Computed values

Zn2GaAl8 (C2/m) by DFT-r2SCAN -> electrons per atom (filled shells, Zn 3d) 9.9, band centre from the Fermi level (filled shells, Zn 3d) -7.97 eV, electrons per atom (filled shells, Ga 4s) 1.2, band centre from the Fermi level (filled shells, Ga 4s) -5.80 eV, electrons per atom (filled shells, Ga 4p) 2.1, band centre from the Fermi level (filled shells, Ga 4p) -4.58 eV
Cs3Sn2Br5Cl2 (I4/mmm) by r2SCAN+rVV10 -> electrons per atom (filled shells, Cs 5p) 6.0, band centre from the valence band top (filled shells, Cs 5p) -9.22 eV, electrons per atom (filled shells, Sn 5s) 1.9, band centre from the valence band top (filled shells, Sn 5s) -6.12 eV, electrons per atom (filled shells, Sn 5p) 1.5, electrons per atom (filled shells, Br 4p) 5.5
HfAu9 (C2/m, monoclinic) by DFT-r2SCAN -> electrons per atom (filled shells, Hf 5d) 3.1, band centre from the Fermi level (filled shells, Hf 5d) -3.54 eV, electrons per atom (filled shells, Au 5d) 9.7, band centre from the Fermi level (filled shells, Au 5d) -4.61 eV
Na[B(OH)3][B3O3F2(OH)2] (P-1, triclinic) by DFT-r2SCAN -> electrons per atom (filled shells, H 1s) 0.4, band centre from the valence band top (filled shells, H 1s) -5.96 eV, electrons per atom (filled shells, B 2p) 1.0, band centre from the valence band top (filled shells, B 2p) -4.38 eV, electrons per atom (filled shells, O 2p) 4.9, band centre from the valence band top (filled shells, O 2p) -2.68 eV
Bi3O4F (R-3m, rhombohedral) by DFT-r2SCAN -> electrons per atom (filled shells, F 2p) 5.7, band centre from the valence band top (filled shells, F 2p) -3.62 eV
Ba2EuB6O12 (R-3, rhombohedral) by DFT-r2SCAN -> electrons per atom (filled shells, B 2p) 0.9, band centre from the valence band top (filled shells, B 2p) -9.27 eV, electrons per atom (filled shells, O 2p) 4.4, band centre from the valence band top (filled shells, O 2p) -7.25 eV
BaAg(SeO4)2 (P-1, triclinic) by DFT-r2SCAN -> electrons per atom (filled shells, O 2p) 4.9, band centre from the valence band top (filled shells, O 2p) -2.77 eV
Cs3Y2Br9 (R-3c, rhombohedral) by r2SCAN+rVV10 -> electrons per atom (filled shells, Cs 5p) 6.0, band centre from the valence band top (filled shells, Cs 5p) -6.54 eV, electrons per atom (filled shells, Y 4d) 1.7, electrons per atom (filled shells, Br 4p) 5.5, band centre from the valence band top (filled shells, Br 4p) -1.18 eV
NbVPd14 (P4/mmm) by DFT-r2SCAN -> electrons per atom (filled shells, Nb 4d) 3.9, band centre from the Fermi level (filled shells, Nb 4d) -3.35 eV, electrons per atom (filled shells, V 3d) 3.6, band centre from the Fermi level (filled shells, V 3d) -2.12 eV, electrons per atom (filled shells, Pd 4d) 9.3, band centre from the Fermi level (filled shells, Pd 4d) -2.78 eV
H-type lanthanum disilicate by DFT-r2SCAN -> electrons per atom (filled shells, O 2p) 5.0, band centre from the valence band top (filled shells, O 2p) -2.29 eV
C18H18ClNO (P-1) by r2SCAN+rVV10 -> electrons per atom (filled shells, C 2p) 2.8, band centre from the valence band top (filled shells, C 2p) -4.89 eV, electrons per atom (filled shells, H 1s) 0.7, band centre from the valence band top (filled shells, H 1s) -5.69 eV, electrons per atom (filled shells, O 2p) 4.7, band centre from the valence band top (filled shells, O 2p) -3.08 eV
PtAu2Zn8 (C2/m, monoclinic) by DFT-r2SCAN -> electrons per atom (filled shells, Pt 5d) 9.4, band centre from the Fermi level (filled shells, Pt 5d) -3.58 eV, electrons per atom (filled shells, Au 5d) 9.8, band centre from the Fermi level (filled shells, Au 5d) -5.18 eV, electrons per atom (filled shells, Zn 3d) 10, band centre from the Fermi level (filled shells, Zn 3d) -7.73 eV